1. amorphous InGaZnO₄ (a-InGaZnO₄), O atom (neighbours Ga at 2.03 Å (which has 5 O), In at 2.04 Å (4 O), In at 2.22 Å (6 O); 2.34 Å from the defect) at an O vacancy (charge +2; the missing O was bonded to 2 In and 1 Ga; nearest metals In at 2.3 Å, In at 2.5 Å, Ga at 3.0 Å, In at 3.2 Å and Ga at 3.4 Å): r2SCAN with half a core hole (remark: such values missed their lab check; a learned potential made the glass) shift of the onset of the O K-edge absorption (relative to the same atom without the defect) -1.15 eV, shift of the centroid of the O K-edge absorption (relative to the same atom without the defect) -0.80 eV
2. amorphous In2O3, O atom (of a hydroxyl; neighbours In at 2.18 Å (which has 5 O), In at 2.19 Å (5 O), In at 2.29 Å (7 O); H at 1.001 Å; 1.0 Å from the defect) at interstitial H (charge +1; as a hydroxyl; nearest metals In at 2.5 Å, In at 2.5 Å, In at 2.7 Å, In at 2.8 Å and In at 2.9 Å): r2SCAN with half a core hole (remark: such values missed their lab check; a learned potential made the glass) shift of the onset of the O K-edge absorption (relative to the same atom without the defect) 2.27 eV, shift of the centroid of the O K-edge absorption (relative to the same atom without the defect) 1.75 eV
3. amorphous In-Ga-Zn oxide (In:Ga:Zn = 3:1:1), O atom (neighbours In at 2.08 Å (which has 6 O), In at 2.17 Å (5 O), In at 2.18 Å (4 O); 2.82 Å from the defect) at an O vacancy (charge 0; the missing O was bonded to 3 In; nearest metals In at 1.9 Å, In at 1.9 Å, In at 2.0 Å, Ga at 3.5 Å and In at 3.8 Å): r2SCAN with a full core hole (remark: such values missed their lab check; a learned potential made the glass) shift of the onset of the O K-edge absorption (relative to the same atom without the defect) -0.60 eV, shift of the centroid of the O K-edge absorption (relative to the same atom without the defect) -0.06 eV
4. In-Ga-Zn oxide (amorphous, 4:2:3 metal atomic ratio), O atom (of a hydroxyl; neighbours In at 2.08 Å (which has 6 O), In at 2.20 Å (5 O); H at 0.971 Å; 0.97 Å from the defect) at interstitial H (charge +1; as a hydroxyl; nearest metals Ga at 2.4 Å, Zn at 2.5 Å, In at 2.5 Å, Zn at 2.7 Å and In at 2.7 Å): r2SCAN with half a core hole (remark: such values missed their lab check; a learned potential made the glass) shift of the onset of the O K-edge absorption (relative to the same atom without the defect) 2.14 eV, shift of the centroid of the O K-edge absorption (relative to the same atom without the defect) 1.38 eV
5. amorphous In-Ga oxide (In:Ga = 1:1), O atom (neighbours In at 2.19 Å (which has 4 O), In at 2.20 Å (5 O), In at 2.21 Å (6 O), In at 2.24 Å (5 O); 2.76 Å from the defect) at an O vacancy (charge 0; the missing O was bonded to 2 In and 1 Ga; nearest metals Ga at 1.7 Å, In at 1.9 Å, In at 2.0 Å, Ga at 3.7 Å and In at 3.7 Å): LAK with a full core hole on r2SCAN geometries (remark: such values missed their lab check; a learned potential made the glass; the structure isn't a minimum in HSE06) shift of the onset of the O K-edge absorption (relative to the same atom without the defect) -0.43 eV, shift of the centroid of the O K-edge absorption (relative to the same atom without the defect) -0.06 eV
6. In-Ga-Zn oxide (amorphous, 2:1:1 metal atomic ratio), O atom (neighbours Ga at 1.84 Å (which has 4 O), Zn at 1.92 Å (4 O), In at 2.17 Å (6 O), In at 2.59 Å (5 O); 2.63 Å from the defect) at an O vacancy (charge 0; the missing O was bonded to 2 In and 1 Ga; nearest metals In at 1.6 Å, In at 1.8 Å, In at 2.7 Å, Ga at 2.8 Å and Ga at 3.4 Å): r2SCAN with half a core hole (remark: such values missed their lab check; a learned potential made the glass) shift of the onset of the O K-edge absorption (relative to the same atom without the defect) -0.19 eV, shift of the centroid of the O K-edge absorption (relative to the same atom without the defect) -0.32 eV